Computed values

A Sb-on-As substitution (Sb$_{\mathrm{As}}$) in CuCo$_{2}$As$_{2}$O$_{8}$ [P$\bar{1}$] (1 of 8 replaced) was studied in r2SCAN+rVV10, where its net spin moment of the cell equals 28 μB and its largest spin moment on one atom equals 2.645 μB.
A Zn-on-Al substitution (Zn$_{\mathrm{Al}}$) in Fr$_{2}$TlAlF$_{6}$ [Fm$\bar{3}$m] (1 of 4 replaced) was studied in r²SCAN (remark: doubtful), where its net spin moment of the cell equals 0.250 μB and its largest spin moment on one atom equals 0.030 μB.
Within mBEEF, a Nb-on-Si substitution (Nb$_{\mathrm{Si}}$) in tetragonal silicon disulfide (1 of 8 replaced) is found to have a net spin moment of the cell of 0.999 μB and a largest spin moment on one atom of 0.728 μB.
A Sn-on-Sb substitution (Sn$_{\mathrm{Sb}}$) (next to 1 Al and 3 In) in ordered In$_{0.5}$Al$_{0.5}$As$_{0.5}$Sb$_{0.5}$ [R3m] (1 of 8 replaced) was studied in r2SCAN+rVV10 (remark: doubtful: the moment doesn't fit the electron count, so bands are partly filled on this k-mesh), where its net spin moment of the cell equals 0.555 μB and its largest spin moment on one atom equals 0.088 μB.
Within r²SCAN, a neutral vacancy on the Li sublattice (v$_{\mathrm{Li}}$) (site 5 of 5) in lithium hexafluorovanadate(III) [C2/c] (60-atom host supercell) is found to have a net spin moment of the cell of 11 μB and a largest spin moment on one atom of 1.592 μB.
A Ga-on-Cr substitution (Ga$_{\mathrm{Cr}}$) in rock-salt chromium nitride (1 of 16 replaced) was studied in HSE06 (remark: not the ground state; doubtful), where its net spin moment of the cell equals 45 μB.
A neutral Cu-on-Pd antisite in PdCuGaO4 [Imma] (28-atom cell) was studied in PBEsol (remark: doubtful: the moment doesn't fit the electron count, so bands are partly filled on this k-mesh), where its net spin moment of the cell equals 0.559 μB and its largest spin moment on one atom equals 0.247 μB.
Within OFR2, a neutral vacancy on the F sublattice (V$_{\mathrm{F}}$) (site 4 of 4) in gallium fluoride [Cmcm] (24-atom host supercell) is found to have a net spin moment of the cell of 1 μB and a largest spin moment on one atom of 0.340 μB.
Within PBEsol+SOC, a Zr-on-La substitution (Zr$_{\mathrm{La}}$) (site 1 of 2) in ordered LaTa$_{0.5}$Nb$_{0.5}$O$_{4}$ [P2] (1 of 4 replaced) is found to have a net spin moment of the cell of 0.980 μB, a largest spin moment on one atom of 0.618 μB and a largest orbital moment on one atom, in size of 0.006 μB.
A Tl-on-Cd substitution (Tl$_{\mathrm{Cd}}$) (site 3 of 4) in MgCd$_{4}$ZnTe$_{6}$ [P3m1] (1 of 12 replaced) was studied in LDA (remark: doubtful), where its net spin moment of the cell equals 0.332 μB and its largest spin moment on one atom equals 0.052 μB.
A neutral Te-on-Cd antisite defect (Te$_{\mathrm{Cd}}$) (next to 2 Se and 2 Te) in ordered Cd$_{0.8}$Zn$_{0.2}$Se$_{0.2}$Te$_{0.8}$ [I$\bar{4}$m2] (30-atom host supercell) was studied in r²SCAN, where its net spin moment of the cell equals 2 μB and its largest spin moment on one atom equals 0.678 μB.
A neutral vacancy on the Ta sublattice (V$_{\mathrm{Ta}}$) in NaBi$_{2}$TaO$_{6}$ [R3] (40-atom host supercell) was studied in r2SCAN+rVV10, where its net spin moment of the cell equals 1 μB and its largest spin moment on one atom equals 0.052 μB.